At the r²SCAN level, the (11-20) surface of Co5NiCu [R3m] (3.7 Å film) shows a net moment of 1.50 μB/atom.